Simulation summary

- TiHfCa<sub>2</sub>O<sub>6</sub> (P2<sub>1</sub>/c, No. 14), free carriers (electrons): r2SCAN with spin–orbit coupling Seebeck coefficient at 900 K (doping 1e+18 per cm³) -800 μV/K, Seebeck coefficient at 900 K (doping 1e+19 per cm³) -602 μV/K, Seebeck coefficient at 900 K (doping 1e+20 per cm³) -404 μV/K, Seebeck coefficient at 900 K (doping 1e+21 per cm³) -210 μV/K
- K<sub>3</sub>TaO<sub>8</sub> (I-42m, No. 121), free holes: r2SCAN with spin–orbit coupling (remark: The holes are so heavy that they may hop rather than move in bands, which the calculation assumes) Seebeck coefficient at 900 K (doping 1e+18 per cm³) 828 μV/K, Seebeck coefficient at 900 K (doping 1e+19 per cm³) 630 μV/K, Seebeck coefficient at 900 K (doping 1e+20 per cm³) 431 μV/K, Seebeck coefficient at 900 K (doping 1e+21 per cm³) 232 μV/K
- AuYTe<sub>2</sub> (Amm2, No. 38), free carriers (electrons): r2SCAN with spin–orbit coupling (remark: The undoped crystal's own electrons and holes change the coefficient by 10 μV/K or more up to 10²¹ per cm³ at 300 K, up to 10²¹ at 600 K and up to 10²¹ at 900 K, and the second set's often at heavier doping and lower temperature too. Those values hang on the overlap, and on giving electrons and holes the same relaxation time. r2SCAN can close a real gap. HSE06 gives these bands no gap) Seebeck coefficient at 900 K (doping 1e+18 per cm³) -4 μV/K, Seebeck coefficient at 900 K (doping 1e+19 per cm³) -4 μV/K, Seebeck coefficient at 900 K (doping 1e+20 per cm³) -4 μV/K, Seebeck coefficient at 900 K (doping 1e+21 per cm³) -1 μV/K
- AlNaP<sub>2</sub>O<sub>7</sub> (P2<sub>1</sub>/c, No. 14), free holes: r2SCAN with spin–orbit coupling Seebeck coefficient at 900 K (doping 1e+18 per cm³) 772 μV/K, Seebeck coefficient at 900 K (doping 1e+19 per cm³) 573 μV/K, Seebeck coefficient at 900 K (doping 1e+20 per cm³) 375 μV/K, Seebeck coefficient at 900 K (doping 1e+21 per cm³) 176 μV/K